Simulation summary

At the GGA-PBEsol level, ordered Sn0.25Si0.75 (#10) shows an incompressibility of 73 GPa.

At the TPSS level, Ca2MgY (#99) shows an average DOS within approximately ±0.2 eV of the Fermi level of 1.433 states/eV per atom and an average Fermi velocity of 2.031 10⁵ m/s.